Computed values

Task: estimate the r2SCAN+U result for Fe1 Nd3 O6 (Cmc21).
Answer: thermal-conductivity-weighted median phonon mean free path Λ50 at 600 K (Boltzmann transport, r2SCAN with Hubbard U) 25.9 nm and r2SCAN+U BTE 4ph share of heat-carrying phonon scattering at T = 600 K 10.2 %

Q: What does r2SCAN+U give for CrTi2O5 (P-1)?
A: The thermal-conductivity-weighted median phonon mean free path Λ50 at 600 K (Boltzmann transport, r2SCAN with Hubbard U) is 22.4 nm and the r2SCAN+U BTE 4ph share of heat-carrying phonon scattering at T = 600 K is 6.5 %.

Q: What does r2SCAN+U give for MgAlCrO4 spinel (Imma)?
A: The thermal-conductivity-weighted median phonon mean free path Λ50 at 600 K (Boltzmann transport, r2SCAN with Hubbard U) is 48.1 nm and the r2SCAN+U BTE 4ph share of heat-carrying phonon scattering at T = 600 K is 5.1 %.

Task: estimate the r2SCAN+U result for Fe2AlO2(BO3) (Pbam).
Answer: thermal-conductivity-weighted median phonon mean free path Λ50 at 600 K (Boltzmann transport, r2SCAN with Hubbard U) 9.2 nm and r2SCAN+U BTE 4ph share of heat-carrying phonon scattering at T = 600 K 10.0 %